Calculated properties

formula & case & theory & remark & harmonic wavenumber [cm-1] \\
\hline
otherwise hydrogen-saturated 2×1 silicon (001) surface & gain peak (mostly the Ge-H stretch of GeH bonded to two Si) in the infrared difference spectrum (after less before, reacting groups only, field normal to the surface, 20 cm-1 line width) of the step Cl* + H* → HCl(g) (with both atoms from the first of two neighbouring top atoms that aren't dimerised (SiH-Cl and GeH-H); each site atom also has an outer H), 2.4 nm² surface cell & r²SCAN+rVV10 & the product may have lower forms & 2062 \\